hybrid DFT (HSE06) gives a Si dangling bond (two C, one N back bonds) with the Si exchanged for Sb, near the nitrided SiO2–4H-SiC(11-20) interface (0.7 Å into the 4H-SiC from interface 2) (remark: one site in one model; this method missed its lab check) an isotropic Sb-121 hyperfine coupling of the atom with the most spin (charge state -1) of -173.4 MHz.
r²SCAN+rVV10 gives hydroxylated bixbyite Y2O3(111), with 3.1 bridging OH per nm², after replacing 3.1 OH per nm² by Br (1.94 nm² cell) a mean Bader charge (added Br bonded to 3 Y) of -0.76 e and a mean Br-Y bond length (added Br bonded to 3 Y) of 2.983 Å.
hybrid DFT (HSE06) gives interstitial C near the a-HfO2/a-InGaZn4O7 interface (4.3 Å into the amorphous HfO2 from interface 1, bonded to 3 O at charge +4, bonded to 1 Hf + 2 O at charge +2) (remark: one site in one model; a metastable level; includes a wider rearrangement of the stack; not converged with the cell's size; this method missed its lab check; includes rebonding) a vertical level above valence band of amorphous InGaZn4O7 (charge +2 to +3) of 0.21 eV, a relaxation energy after the vertical transition (charge +2 to +3) of 2.19 eV and a mass-weighted displacement ΔQ between the charge states (+3/+2) of 8.8 amu^½ Å.
r²SCAN-D4/SMD//B3LYP-D4 predicts that aqueous-phase rupture of the Si-H bond of the Si model SiH2(SiH3)-H by OH⁻ accompanied by N(CH3)4⁺ (explicit solvation by 3 extra waters, 1 molar etchant in preassociated form, associative channel) (remark: this method missed its lab check; the change with temperature is unreliable) has a log10 of the Eyring rate per bond in s⁻¹ (80 °C, 1 mol/L of preassociated etchant) of 3.5.
rev-vdW-DF2 on r²SCAN+rVV10 geometries gives lone cesium adatom on suspended monolayer 1H-WSe2 with one oxygen dopant replacing an Se atom of the upper face (remark: not checked against measurements) a barrier to pass through the sheet from where it lands (from above) of 10.58 eV and a barrier to pass through the sheet from where it lands (from below) of 9.98 eV.
r²SCAN+rVV10 gives the reaction Zr-O + HBr → Zr-Br + H-O of one molecule with one Zr-O bond in glassy Zr2Al2O7 (after reaction at a representative 2.17 Å Zr–O bond, attacked Zr with 8 O neighbours, leaving O with 1 Al and 2 Zr at 97°, 112° to the bond) (remark: a learned potential made the glass; other bonds change too; the molecule splits at another bond first; the attacked bond doesn't fully break) a distance from the attacked Zr to the leaving O of 2.34 Å, a distance from the attacked Zr to the molecule's Br of 2.93 Å, a distance from the molecule's Br to the transferred H of 2.57 Å and a distance from the leaving O to the transferred H of 1.04 Å.
DD-PBE0 on HSE06 geometries gives the Sb–Au complex (Sb_Si–Au_Si) in diamond cubic Si [Fd-3m] (charge +1, spin 1/2, about Cs symmetry, nucleus: Sb with 3 Si at 2.53 to 2.54 Å and 1 Au at 2.61 Å, part of the defect, 4.08 Å from the atom with the most spin) (remark: the ground state is unsure; the isotropic part lacks core polarization) an isotropic ¹²¹Sb hyperfine coupling a of -28.5 MHz and an axial ¹²¹Sb hyperfine coupling b (A∥ = a + 2b) of 9.18 MHz.
hybrid DFT (HSE06) gives Cd on Ge's site in diamond-cubic Ge [Fd-3m] (at the measured lattice, charge 0, spin 1, about C3v symmetry, nucleus: Ge with 4 Ge at 2.41 to 2.45 Å, 2.41 Å from the atom with the most spin, mean of 3 alike) (remark: probably depends on the cell's size; sensitive to the k-mesh) a net spin on the atom (in its Voronoi cell) of 0.010 electrons, a net s spin on the atom (in its PAW sphere) of -0.001 electrons, a net p spin on the atom (in its PAW sphere) of 0.004 electrons and a net d spin on the atom (in its PAW sphere) of 0.002 electrons.